DFT results

[r2SCAN shifted to the HSE06 gap] Ba2BiNbO6 in R-3: direct absorption onset at α = 1 μm⁻¹ = 3.20 eV, calculated onset energy in excess of the band gap Eg = 0.05 eV, direct absorption onset at α = 10 μm⁻¹ = 3.79 eV, linear absorption coefficient (direct transitions, 589 nm) = 0.00 per μm, photovoltaic efficiency limit of a 0.5 μm film from direct optical transitions = 2.7 %
[r2SCAN+rVV10 shifted to the HSE06 gap] C14H14N8NiO2 in P21/c: direct absorption onset at α = 1 μm⁻¹ = 3.05 eV, calculated onset energy in excess of the band gap Eg = 0.16 eV, direct absorption onset at α = 10 μm⁻¹ = 3.83 eV, linear absorption coefficient (direct transitions, 589 nm) = 0.00 per μm, photovoltaic efficiency limit of a 0.5 μm film from direct optical transitions = 3.8 %
[r2SCAN+U shifted to the HSE06 gap] F5LaMn in C2/c: direct absorption onset at α = 1 μm⁻¹ = 5.60 eV, calculated onset energy in excess of the band gap Eg = 0.16 eV, direct absorption onset at α = 10 μm⁻¹ = 5.92 eV, linear absorption coefficient (direct transitions, 589 nm) = 0.00 per μm, photovoltaic efficiency limit of a 0.5 μm film from direct optical transitions = 0.0 %
[r2SCAN+rVV10 shifted to the HSE06 gap] Fe(BC4N4)2·2H2O in I-42d: direct absorption onset at α = 1 μm⁻¹ = 3.61 eV, calculated onset energy in excess of the band gap Eg = 0.10 eV, direct absorption onset at α = 10 μm⁻¹ = 4.83 eV, linear absorption coefficient (direct transitions, 589 nm) = 0.00 per μm, photovoltaic efficiency limit of a 0.5 μm film from direct optical transitions = 0.5 %
[r2SCAN+U shifted to the HSE06 gap] K2MgFeCl6 in C2/m: direct absorption onset at α = 1 μm⁻¹ = 4.87 eV, calculated onset energy in excess of the band gap Eg = 0.93 eV, direct absorption onset at α = 10 μm⁻¹ = 5.27 eV, linear absorption coefficient (direct transitions, 589 nm) = 0.00 per μm, photovoltaic efficiency limit of a 0.5 μm film from direct optical transitions = 0.0 %
[r2SCAN shifted to the HSE06 gap] LiN3Si2 in Cmc21: direct absorption onset at α = 1 μm⁻¹ = 6.97 eV, calculated onset energy in excess of the band gap Eg = 0.47 eV, direct absorption onset at α = 10 μm⁻¹ = 7.15 eV, linear absorption coefficient (direct transitions, 589 nm) = 0.00 per μm, photovoltaic efficiency limit of a 0.5 μm film from direct optical transitions = 0.0 %
[r2SCAN shifted to the HSE06 gap] ErCdNpO6 in P42nm (remark: 4f levels left out): direct absorption onset at α = 1 μm⁻¹ = 3.04 eV, calculated onset energy in excess of the band gap Eg = 0.10 eV, direct absorption onset at α = 10 μm⁻¹ = 3.88 eV, linear absorption coefficient (direct transitions, 589 nm) = 0.00 per μm, photovoltaic efficiency limit of a 0.5 μm film from direct optical transitions = 3.9 %
[r2SCAN+rVV10 shifted to the HSE06 gap] ThP2S6 in P42/m: direct absorption onset at α = 1 μm⁻¹ = 3.76 eV, calculated onset energy in excess of the band gap Eg = 0.26 eV, direct absorption onset at α = 10 μm⁻¹ = 3.87 eV, linear absorption coefficient (direct transitions, 589 nm) = 0.00 per μm, photovoltaic efficiency limit of a 0.5 μm film from direct optical transitions = 0.4 %
[r2SCAN shifted to the HSE06 gap] IO6PdRb in P312: direct absorption onset at α = 1 μm⁻¹ = 3.36 eV, calculated onset energy in excess of the band gap Eg = 0.03 eV, direct absorption onset at α = 10 μm⁻¹ = 3.61 eV, linear absorption coefficient (direct transitions, 589 nm) = 0.00 per μm, photovoltaic efficiency limit of a 0.5 μm film from direct optical transitions = 1.9 %
[r2SCAN+rVV10 shifted to the HSE06 gap] C6H4CrErNO6 in P212121 (remark: 4f levels left out): direct absorption onset at α = 1 μm⁻¹ = 3.69 eV, calculated onset energy in excess of the band gap Eg = 0.10 eV, direct absorption onset at α = 10 μm⁻¹ = 4.06 eV, linear absorption coefficient (direct transitions, 589 nm) = 0.00 per μm, photovoltaic efficiency limit of a 0.5 μm film from direct optical transitions = 0.5 %
[r2SCAN shifted to the HSE06 gap] Cl6Li2NaPu in R3: direct absorption onset at α = 1 μm⁻¹ = 6.17 eV, calculated onset energy in excess of the band gap Eg = 2.42 eV, direct absorption onset at α = 10 μm⁻¹ = 6.25 eV, linear absorption coefficient (direct transitions, 589 nm) = 0.00 per μm, photovoltaic efficiency limit of a 0.5 μm film from direct optical transitions = 0.1 %
[r2SCAN shifted to the HSE06 gap] strontium metasilicate (SrSiO3) in P-1: direct absorption onset at α = 1 μm⁻¹ = 6.85 eV, calculated onset energy in excess of the band gap Eg = 0.66 eV, direct absorption onset at α = 10 μm⁻¹ = 7.94 eV, linear absorption coefficient (direct transitions, 589 nm) = 0.00 per μm, photovoltaic efficiency limit of a 0.5 μm film from direct optical transitions = 0.0 %